Simulation summary

compound; space group; method; ΔE_f [eV/atom]
PbMgS2; P-6m2; rVV10; -0.85